First-principles data

Crystal	Case	Theory	Remark	Result
polar orthorhombic ZrO2 (space group 29) with cation-site Ca at 3.12% and compensating O vacancies on 1.56% of the O sublattice	(111) film, -2% epitaxial strain, one Zr31CaO63 SQS supercell	r2SCAN+rVV10	-	volume/cation 33.33 Å3; mean polar shift of the anions from ideal fluorite positions 0.286 Å; average biaxial film stress σf (compressive negative) -7.7 GPa
ZrO2 (polar orthorhombic, No. 29) doped with Lu and Ta on 12.5% and 12.5% of the cation sites respectively	zero stress, one Zr24Lu4Ta4O64 SQS supercell, coherent switching path through the t-phase	r2SCAN+rVV10	-	transition-state volume per cation 34.03 Å3; theoretical E_gap (at the transition state) 4.1 eV
wurtzite AlN containing 41.7 at.% scandium relative to total cations	(0001) film, -3% epitaxial strain, one Al28Sc20N48 SQS supercell	r2SCAN+rVV10	-	volume/cation 23.11 Å3; lattice parameter ratio c/a 1.616; average internal parameter u 0.3824; average biaxial film stress σf (compressive negative) -8.3 GPa
w-Al0.75Sc0.25N with Mg at 12.5% of the metal sites and charge-balancing vacancies at 4.17% of the N sites	unstressed, one Al30Sc12Mg6N46 SQS, uniform polarity inversion across the flat-layer hexagonal state	r2SCAN+rVV10	-	transition-state volume per cation 22.18 Å3; lattice parameter ratio c/a of the transition-state structure 1.316; theoretical E_gap (at the transition state) 0.9 eV
antipolar Pbca-HfO2 with 6.25% of the host cations replaced by lanthanum and 3.12% by tungsten	stress-free, Hf29La2WO64 SQS supercell, one configuration	r2SCAN+rVV10	-	volume/cation 33.55 Å3
polar orthorhombic HfO2 (space group 29) with cation-site Mg at 3.12% and compensating O vacancies on 1.56% of the O sublattice	(111) film, +3% biaxial strain, Hf31MgO63 SQS cell, homogeneous polarization switching via the tetragonal phase	r2SCAN+rVV10	the tetragonal structure is no minimum here, so the path may pass by others	transition-state volume per cation 33.96 Å3; theoretical E_gap (at the transition state) 4.6 eV
polar orthorhombic Hf0.5Zr0.5O2 (space group 29) with cation-site Gd at 6.25% and compensating O vacancies on 1.56% of the O sublattice	(001) film, 0% epitaxial strain, one Hf15Zr15Gd2O63 SQS supercell	r2SCAN+rVV10	-	volume/cation 33.94 Å3; mean polar shift of the anions from ideal fluorite positions 0.273 Å; average biaxial film stress σf (compressive negative) 0.0 GPa
wurtzite GaN containing 4.17 at.% antimony relative to total cations	stress-free, single Ga46Sb2N48 special quasirandom structure, lowest-barrier path found without constraints for polarization reversal in 48 formula units	r2SCAN+rVV10	the saddle is unconfirmed	transition-state volume per cation 23.69 Å3; lattice parameter ratio c/a of the transition-state structure 1.667; theoretical E_gap (at the transition state) 1.2 eV
HfO2 (polar orthorhombic, No. 29) doped with Lu and Ta on 3.12% and 3.12% of the cation sites respectively	σ = 0, one Hf30LuTaO64 SQS supercell, coherent polarization reversal with polar/spacer layer exchange	r2SCAN+rVV10	another path to the same state is lower	transition-state volume per cation 35.25 Å3; theoretical E_gap (at the transition state) 4.7 eV
tetragonal (P42/nmc) HfO2 with Ba on 3.12% of the cation sites and compensating vacancies on 1.56% of the O sites	clamped to the polar phase's (111) plane at -1% biaxial strain, in its own lowest orientation, one quasi-random Hf31BaO63 cell	r2SCAN+rVV10	the tetragonal cell is distorted, and is tetragonal only on average	volume/cation 32.92 Å3; average biaxial film stress σf (compressive negative) -3.8 GPa
Hf0.5Zr0.5O2, tetragonal, S.G. P42/nmc, cation sites 6.25% La and 6.25% Ta	epitaxial constraint: polar phase (001), biaxial strain 0%, orientation of lowest energy for this phase, 1 SQS, Hf14Zr14La2Ta2O64	r2SCAN+rVV10	the tetragonal cell is distorted, and is tetragonal only on average	volume/cation 34.17 Å3; average biaxial film stress σf (compressive negative) -0.3 GPa
monoclinic (P21/c) HfO2 with Sc on 6.25% of the cation sites and compensating vacancies on 1.56% of the O sites	clamped to the polar phase's (111) plane at -2% biaxial strain, in its own lowest orientation, one quasi-random Hf30Sc2O63 cell	r2SCAN+rVV10	the monoclinic phase is strongly distorted	volume/cation 34.06 Å3; average biaxial film stress σf (compressive negative) -3.0 GPa
wz-ZnO	(0001) film with εxx = εyy = -1% in the film plane, all dipoles reversed together via the layered hexagonal structure	r2SCAN+rVV10	-	transition-state volume per cation 21.65 Å3; lattice parameter ratio c/a of the transition-state structure 1.536; theoretical E_gap (at the transition state) 1.4 eV
polar orthorhombic (Pca21) HfO2 with Zr on 75% of the cation sites	stress-free, Zr24Hf8O64 SQS supercell, one configuration	r2SCAN+rVV10	-	volume/cation 33.69 Å3; mean polar shift of the anions from ideal fluorite positions 0.289 Å
cubic rocksalt (B1) GaN with magnesium and titanium substituting 25% and 25% of the cations, respectively	stress-free, Ga24Mg12Ti12N48 SQS supercell, one configuration	r2SCAN+rVV10	-	volume/cation 19.15 Å3
polar orthorhombic (Pca21) ZrO2 with Al on 6.25% of the cation sites and compensating vacancies on 1.56% of the O sites	(001) film at 0% biaxial strain, one quasi-random Zr30Al2O63 cell, uniform polarization reversal with the polar and spacer layers swapping roles	r2SCAN+rVV10	-	transition-state volume per cation 33.65 Å3; theoretical E_gap (at the transition state) 4.0 eV